{"compound": "K4Pd2S5O", "space_group": "Cm, No. 8", "method": "SevenNet-l3i5 (machine-learned potential)", "shear modulus (Hill average) [GPa]": 8.74, "Young's modulus (Hill average) [GPa]": 24.42, "highest zone-centre vibration of the computed cell [cm⁻¹]": 386.0, "energy of mixing from K2PdO3 and K2PdS3 in the C2/m structure [meV/atom]": 43.69, "Poisson's ratio (Hill average)": 0.398, "longitudinal speed of sound in a polycrystal [km/s]": 3.914}
{"compound": "ordered Mg0.25Hg0.5Zn0.25O", "space_group": "Cm, No. 8", "method": "SCAN", "remark": "doubtful: it includes the strain energy of another functional's geometry", "formation energy [eV/atom]": -1.24}
{"compound": "ordered OsSi0.75Ge0.25", "space_group": "R3, No. 146", "method": "HSE", "calculated band gap [eV]": 1.07}
{"compound": "Mg2NiO3", "space_group": "Immm, No. 71", "method": "r²SCAN+SOC", "largest spin moment on one atom [μB]": 1.615, "largest orbital moment on one atom, in size [μB]": 0.078}
{"compound": "SrInClBr2", "space_group": "P21/m, No. 11", "method": "MS2", "remark": "doubtful: it includes the strain energy of another functional's geometry", "formation energy [eV/atom]": -1.73}
{"compound": "Cs2PbCl2At2", "space_group": "I4/mmm, No. 139", "system": "+2% strain along the [110] axis, no transverse cell relaxation", "method": "BEEF-vdW", "energy relative to the unstrained cell [meV/atom]": 1.363, "uniaxial stress, positive in tension [GPa]": 0.484}
{"compound": "SnPtO4", "space_group": "P2/m", "method": "MACE-MPA-0 (machine-learned potential)", "remark": "doubtful", "volume [Å³/atom]": 12.0}
{"compound": "Os3As2", "space_group": "P-3m1, No. 164", "method": "PET-OMat-S (machine-learned potential)", "remark": "without LO-TO splitting", "highest zone-center phonon [cm-1]": 259}
{"compound": "BaAs2Sb", "space_group": "C2/m, No. 12", "method": "PET-OMAD-S (machine-learned potential)", "remark": "without LO-TO splitting", "highest zone-center phonon [cm-1]": 224}
{"compound": "ordered GaP0.25As0.25Sb0.5", "space_group": "R3m, No. 160", "method": "HISS", "volume [Å³/atom]": 24.7}
{"compound": "Ca2Y4SO7", "space_group": "R3m, No. 160", "system": "constrained to the Ca2In4SO7 lattice", "method": "HSE", "calculated smallest direct gap [eV]": 4.649}
{"compound": "BaSc2HfO6", "space_group": "R3, No. 146", "method": "SevenNet-0 (machine-learned potential)", "formation energy [eV/atom]": -3.40}
{"compound": "Sc2TiZn6", "space_group": "P6/mmm, No. 191", "method": "rVV10", "magnetic moment [μB/atom]": 0.06}
{"compound": "ordered PbS0.4Se0.6", "space_group": "I4/mmm, No. 139", "system": "+1.5% equibiaxial strain in (001)", "method": "mBEEF", "calculated smallest direct gap [eV]": 0.844}
{"compound": "V2Rh", "space_group": "Fd-3m, No. 227", "method": "HSE", "remark": "without LO-TO splitting", "highest zone-center phonon [cm-1]": 498}
{"compound": "B3 ZnO", "method": "mBJ", "calculated band gap [eV]": 2.50, "lab value": "band gap 3.27 eV (zinc blende)"}
{"compound": "KBr2", "space_group": "C2/m, No. 12", "system": "+1.5% equibiaxial strain in (100)", "method": "GGA-PBEsol", "lattice constant a [Å]": 8.594, "lattice constant b [Å]": 4.980, "lattice constant c [Å]": 12.16, "density [g/cm³]": 2.691, "mean distance to the nearest neighbour [Å]": 2.905, "shortest distance from K to its first shell of neighbours [Å]": 3.225}
{"compound": "Cu6MgAl", "space_group": "P-6m2", "method": "PET-OMAD-S (machine-learned potential)", "remark": "without LO-TO splitting", "highest zone-center phonon [cm-1]": 324}
{"compound": "MoRuIrO6", "space_group": "P3m1, No. 156", "system": "+1% equibiaxial strain in (0001)", "method": "mBEEF", "magnetic moment [μB/atom]": 0.22}
{"compound": "HfNbTa2Ge2", "space_group": "Cmcm, No. 63", "method": "GGA-PBEsol", "lowest optical phonon at the zone centre (negative if imaginary) [cm⁻¹]": -49.16}
{"compound": "CsCaN3O6", "space_group": "R3, No. 146", "method": "r²SCAN", "static dielectric constant": 5.0}
{"compound": "AgHg2BSe3S", "space_group": "Pmn21", "method": "PET-MAD-S 1.6 (machine-learned potential)", "highest zone-centre vibration of the computed cell [cm⁻¹]": 599.1, "energy of mixing from AgHg2BS4 and AgHg2BSe4 in the Pmn21 structure [meV/atom]": -4.628}
{"compound": "Sc2TiSe4", "space_group": "Cmmm", "system": "on the lattice of Sc2HfSe4", "method": "HISS", "magnetic moment [μB/atom]": 0.22}
{"compound": "MgSnO3", "space_group": "R3c, No. 161", "method": "PBE0-1/3", "calculated band gap [eV]": 5.68, "lab value": "MgSnO3 (phase not stated): optical gap 3.38 eV (film, direct allowed, spray-deposited from 1:1 Mg:Sn solution, annealed at 500 C, Tauc plot)"}
{"compound": "Hf4RhAg", "space_group": "P4/mmm, No. 123", "method": "LDA", "volume [Å³/atom]": 18.5}
{"compound": "SrBiBO4", "space_group": "C2/m, No. 12", "method": "TM", "remark": "doubtful: it includes the strain energy of another functional's geometry", "formation energy [eV/atom]": -2.28}
{"compound": "PbGe3Si", "space_group": "Imm2, No. 44", "system": "constrained to the SnGe3Si lattice", "method": "GGA-PBEsol", "density of states within about 0.2 eV of the Fermi level [states/eV per atom]": 0.094}
{"compound": "VCrB2", "space_group": "Amm2, No. 38", "system": "10 GPa", "method": "r²SCAN", "lattice constant a [Å]": 2.897, "lattice constant b [Å]": 2.937, "lattice constant c [Å]": 7.815, "density [g/cm³]": 6.221, "mean distance to the nearest neighbour [Å]": 1.961, "shortest distance from V to its first shell of neighbours [Å]": 2.166}
{"compound": "ordered Cs1.5Rb0.5N3Cl", "space_group": "P4, No. 75", "method": "LDA", "volume [Å³/atom]": 22.8}
{"compound": "NbAl", "space_group": "Fd-3m, No. 227", "system": "constrained to the WAl lattice", "method": "HSE", "remark": "without LO-TO splitting", "highest zone-center phonon [cm-1]": 366}
{"compound": "HfPtZnCu", "space_group": "I-4m2, No. 119", "method": "GGA-PBEsol", "bulk modulus [GPa]": 169}
{"compound": "Ge6SiC", "space_group": "P3m1, No. 156", "method": "GFN1-xTB (tight binding)", "density of states within about 0.2 eV of the Fermi level [states/eV per atom]": 0.129}